Simulation summary

[r2SCAN] HfTaZn4 (P-6m2): volume = 15.3 Å³ per atom